Computed values

r2SCAN+rVV10 gives Sr on Al's site in Al2SbAs (P-4m2) (an ordered alloy) a Bader charge of the Sr atom (defect charge +1) of 1.42 e, a Bader charge of the Sr atom (defect charge 0) of 1.41 e and a Bader charge of the Sr atom (defect charge -1) of 1.39 e.
r2SCAN+rVV10 predicts that a top Sr atom (originally bonded to 7 F) carrying 2 NMe2 (the surface has 2 F fewer) on SrF2 (111) (1.29 nm² cell) has a Bader charge of the Sr atom of 1.67 e, a total Bader charge of the ligands of -1.61 e, an outward displacement of the Sr atom of 0.05 Å, a length of the Sr atom's shortest bond to the surface of 2.48 Å and a number of the Sr atom's remaining bonds to the surface of 5.